* tetragonal CuBS2 in P-42m: r²SCAN shear modulus 18 GPa, Young's modulus 46 GPa
* hexagonal Fe10Ge3Si3 in P-62m: r²SCAN net magnetic moment 1.30 μB per atom